When YTaN2 (R-3m) is calculated with r2SCAN meta-GGA, the reflectance (450 nm) is 63 %, the reflectance (550 nm) is 77 %, the reflectance (633 nm) is 80 % and the reflectance (650 nm) is 81 %.
When Hf2ZrGaN (Cmcm) is calculated with r2SCAN meta-GGA, the reflectance (450 nm) is 45 %, the reflectance (550 nm) is 47 %, the reflectance (633 nm) is 49 % and the reflectance (650 nm) is 49 %.
We ran r2SCAN meta-GGA on NbMo3Ga2C2 (P3m1) and found that its reflectance (450 nm) is 49 %, its reflectance (550 nm) is 44 %, its reflectance (633 nm) is 51 % and its reflectance (650 nm) is 54 %.
When Mg3ZrAu2 (Pmc21) is calculated with r2SCAN meta-GGA, the reflectance (450 nm) is 63 %, the reflectance (550 nm) is 66 %, the reflectance (633 nm) is 64 % and the reflectance (650 nm) is 64 %.
We ran r2SCAN meta-GGA on Ag4BiSb (F-43m) and found that its reflectance (450 nm) is 57 %, its reflectance (550 nm) is 67 %, its reflectance (633 nm) is 69 % and its reflectance (650 nm) is 69 %.
When Ce4O4S3 (Pbam) is calculated with r2SCAN meta-GGA, the reflectance (450 nm) is 29 %, the reflectance (550 nm) is 29 %, the reflectance (633 nm) is 28 % and the reflectance (650 nm) is 27 %.
When Ca3Zn2Sn4 (C2/m) is calculated with r2SCAN meta-GGA, the reflectance (450 nm) is 58 %, the reflectance (550 nm) is 55 %, the reflectance (633 nm) is 53 % and the reflectance (650 nm) is 52 %.
We ran r2SCAN meta-GGA on CoPt6Cu (Fm-3m) and found that its reflectance (450 nm) is 67 %, its reflectance (550 nm) is 70 %, its reflectance (633 nm) is 73 % and its reflectance (650 nm) is 74 %.
When TmRhGe (Pnma) is calculated with r2SCAN meta-GGA, the reflectance (450 nm) is 43 %, the reflectance (550 nm) is 46 %, the reflectance (633 nm) is 42 % and the reflectance (650 nm) is 42 %.
We ran r2SCAN meta-GGA on CaAg2SbS4 (I-4m2) and found that its reflectance (450 nm) is 33 %, its reflectance (550 nm) is 27 %, its reflectance (633 nm) is 31 % and its reflectance (650 nm) is 33 %.
When PdUSe3 (Pnma) is calculated with r2SCAN meta-GGA, the reflectance (450 nm) is 37 %, the reflectance (550 nm) is 41 %, the reflectance (633 nm) is 43 % and the reflectance (650 nm) is 43 %.
When Mg2WIr5B2 (P4/mbm) is calculated with r2SCAN meta-GGA, the reflectance (450 nm) is 48 %, the reflectance (550 nm) is 46 %, the reflectance (633 nm) is 49 % and the reflectance (650 nm) is 49 %.